Simulation summary

Crystal & Symmetry & System & Theory & Remark & Result \\
\hline
Ti2SbTe2 & R-3m & sheet, 1 layer & r²SCAN+D3(BJ) & - & work function Φ 4.8 eV \\
AuIn2Sn2Sb & R-3m & (10-10) surface, 9.2 Å film & HSE & - & calculated band gap 0.0 eV \\
Pb5SnSe6 & No. 164 & neutral Pb vacancy (VPb) (site 2 of 3), 36 atoms/cell & HSE & doubtful: a hybrid seldom loses a moment, so this one has probably kept a false state from its start & calculated maximum bandgap in the neighbourhood of the Fermi energy 0.705 eV; total spin magnetic moment of the cell 0.000 μB; maximum site-projected spin moment 0.000 μB \\
NbNi2Te2Se & No. 11 & - & rVV10 & - & volume per atom 22 Å³ per atom \\
ZrZn3 & No. 221 & neutral Zn-on-Zr antisite defect (ZnZr), 32 atoms/cell & r²SCAN & - & average outward relaxation of the first-neighbor shell around the defect -0.030 Å; largest displacement of a host atom 0.030 Å \\
RuRh2Al3 & No. 123 & neutral interstitial B atom (B(i)), 24 atoms/cell & HSE & - & DOS within ~0.4 eV of E_F 0.158 states/eV per atom \\
Sc3Ir2Sn & No. 123 & neutral Sn-on-Ir antisite defect (SnIr), 24 atoms/cell & GGA-PBEsol & - & DOS within ~0.4 eV of E_F 0.481 states/eV per atom \\
HfNbMn2 & Fm-3m & (110) surface, 4.3 Å film & GGA-PBEsol & - & net magnetic moment μ 0.7 μ_B/atom \\
ordered Hf0.25Zr0.75Se2 & No. 166 & two-dimensional (2D) nanosheet, 1 ML & HISS+SOC & - & calculated E_g (direct) 1.294 eV; hole effective mass (harmonic mean over directions) 0.188 m₀ \\
Mn4SnSb3 & No. 187 & neutral Sb-on-Mn antisite defect (SbMn) (next to 2 Mn, 3 Sb and 3 Sn), relative to the pure elements, supercell of 32 atoms & GGA-PBEsol & - & formation energy E_f 1.4 eV \\
MnFe6Ni7 & No. 123 & - & GGA-PBEsol & - & K_0 212 GPa \\
Cs2SnCl2At2 & No. 139 & - & HSEsol & - & calculated E_g (direct) 2.034 eV; hole effective mass (harmonic mean over directions) 0.334 m₀ \\
ordered MgSe0.5Te0.5 & No. 123 & (110) facet, 17.1 Å thick & HSEsol & - & calculated E_g (direct) 1.681 eV \\
V3Se4 & No. 12 & (110) facet, 12.8 Å thick & GGA-PBEsol & not the ground state & calculated band gap 0.0 eV \\
Sc3NO3 & No. 11 & (010) facet, 4.7 Å thick & HSE12 & - & electron affinity χ 2.2 eV \\
TiVAl2 & No. 123 & Hf at the Ti position (Hf(Ti)), 1 in every 9 substituted & TM & doubtful: it includes the strain energy of another functional's geometry & ΔE_sub 0.4 eV \\